{"compound": "V3Re2WP6", "space_group": "P-31m", "method": "RPA@r2SCAN", "mixing enthalpy with respect to P-3m1 VWP2 and P-3m1 VReP2 [meV atom⁻¹]": -2.647}
{"compound": "V3ReW2P6 (vanadium rhenium tungsten phosphide)", "space_group": "P-31m, No. 162", "method": "RPA@r2SCAN", "mixing enthalpy with respect to P-3m1 VWP2 and P-3m1 VReP2 [meV atom⁻¹]": -1.067}